DFT results

compound  system  functional  result
protolytic cleavage of a ligand from RhF$_{6}$ by CH$_{3}$C(O)OH yielding Rh(CH$_{3}$C(O)O)F$_{5}$ and HF in the gas phase  -  ωB97X-D3(BJ)  r_Rh–O (new bond in product 1) 2.03 Å; Mayer bond order of the new Rh-O bond in the first product 0.54; q$_{Hirshfeld}$(Rh) in product 1 0.89 e; r_H–F (new bond in product 2) 0.93 Å; BO_Mayer(H–F) of the new bond in product 2 0.97
product complex of the gas-phase ligand exchange Rh(C2H4)2(acac) + GeH4 → RhH(C2H4)2 + GeH3OC(CH3)(CHC(CH3)(O))  singlet; acac: acetylacetonate  ωB97X-D3(BJ)  d(Rh–O) for the bond broken by the reaction 3.35 Å; Rh-O MBO (bond broken on reaction) 0.02; d(Ge–H) for the bond broken by the reaction 3.03 Å; Ge-H MBO (bond broken on reaction) 0.00; Rh-H bond distance (bond that forms during the reaction) 1.49 Å; MBO of the Rh–H bond that forms in the reaction 0.95